{"formula": "AbA BcB AbA BcB AbA polytype of 5-layer WS2", "case": "sites lettered from the bottom, anions in capitals", "xc": "optB86b-vdW", "remark": "not checked against measurements", "a (fixed at the monolayer value) [Å]": 3.168, "areal binding energy per interlayer interface [meV Å⁻²]": 25.10, "potential step (top vacuum minus bottom vacuum) [mV]": 0.0, "out-of-plane 2D polarisation (positive upwards) [pC/m]": 0.000}